{"compound": "monolayer HfSSe on monolayer GaSe, S-Hf-Se from the bottom, in AbbA CaB stacking", "system": "stacking order: bottom → top, anions: uppercase, in-plane lattices: strained to match", "method": "rev-vdW-DF2 with spin-orbit coupling", "remark": "not checked against measurements", "calculated electronic band gap [eV]": 0.7}
{"compound": "polar orthorhombic (Pca21) Hf0.5Zr0.5O2 with Er on 6.25% of the cation sites and compensating vacancies on 1.56% of the O sites", "system": "(001) film at +2% biaxial strain, one quasi-random Hf15Zr15Er2O63 cell, uniform polarization reversal with the polar and spacer layers swapping roles", "method": "HSE06 on r2SCAN+rVV10 geometries", "remark": "4f levels left out", "calculated electronic band gap (at the transition state) [eV]": 4.9}